First-principles data

substitutional Ga on the Ge site in a freestanding puckered GeSe monolayer
functional: dielectric-dependent range-separated hybrid r2SCAN
upper limit of the stable charge-state range: 1 e
lowest stable charge state: -1 e

non-crystalline SiO$_2$ with 4.1 surface OH groups per square nanometer, inhibitor layer of (dimethylamino)dimethyl(octyl)silane (bound by SiMe2(nOct)(NMe2) + H* → SiC10H23* + C2H7N), supercell area of 1.45 nm²
functional: ωB97M-V//r2SCAN+rVV10
remark: r2SCAN+rVV10 missed its lab check on layers' densities and losses; one patch of a glass that a learned potential made; the slab has a lower form
coverage at saturation, defined by site exhaustion or by further molecules gaining over 0.6 eV less than the first: 2.8 molecules per nm²

dicobalt hexacarbonyl tert-butylacetylene adsorbed on amorphous InGaZnO4 with 6.9 OH per nm², adsorbed without dissociation, 0.43/nm²
functional: r2SCAN+rVV10
remark: one small patch, and a learned potential made the glass; the surface is metastable, as it has a lower form
q$_{ads}$ (Bader, net): -0.01 e
E$_{vac}$(after adsorption) − E$_{vac}$(before adsorption): 0.04 eV

dissociative electron capture by gaseous SiFCl$_2$Br to give SiFCl$_2$⁻ and atomic bromine
functional: PBE0-D3(BJ)//ωB97X-D3(BJ)
remark: not checked against measurements
E$_{th}$ (thermochemical, 0 K): 1.28 eV